Al2GaNiRh2Ti3 (Amm2, No. 38) by DFT-HSE06 → E_form -0.86 eV/atom
Pt3Rh (R-3m, No. 166) by vdW-DF-cx → N(E) within ~0.2 eV of EF 1.837 states/eV per atom, average vF 3.569 10⁵ m/s
In5GaSe3S3 (P3m1), Pb substituting for Ga, 1 in 4 by HSE06+D3(BJ) (remark: doubtful) → calculated widest band gap in the vicinity of the Fermi level 0.375 eV, net spin magnetisation per cell 0.500 Bohr magnetons, largest local magnetic moment (spin contribution) 0.079 Bohr magnetons
Bi3Te4, sheet by DFT-PBEsol (remark: doubtful) → N(E) within ~0.4 eV of EF 0.414 states/eV per atom
Co2Fe3Ni7 (C2, No. 5) by SevenNet-0 (machine-learned potential) → frequency of the lowest Γ-point optical mode (negative values denote imaginary frequencies) 99.96 1/cm
Nb3Pd2Ta3 (R32, No. 155) by DFT-PBEsol → volume per atom 16.9 A^3/atom
U2Pt2In (P42/mnm), (100) surface, 14.8 Å film by DFT-PBEsol → specific surface energy 1.76 J/m2
Ba2LaO6Ru (R-3, No. 148), Na atom occupying a Ba lattice site (Na_Ba), 1/6 substitution by DFT-HSE06 (remark: not the ground state) → calculated widest band gap in the vicinity of the Fermi level 0.595 eV, calculated E_gap (HOMO-LUMO) 0.405 eV, net spin magnetisation per cell 8 Bohr magnetons, largest local magnetic moment (spin contribution) 1.883 Bohr magnetons